Task: estimate the WC result for rhombohedral YScCS(11-20) (space group R3m, no. 160) (7.1-Å-thick slab).
Answer: ionization potential 3.18 eV

Q: What does DFT (PBEsol) give for rhombohedral MgPbSe2(11-20) (space group R3m, no. 160) (8.0-Å-thick slab)?
A: The ionization potential is 4.83 eV.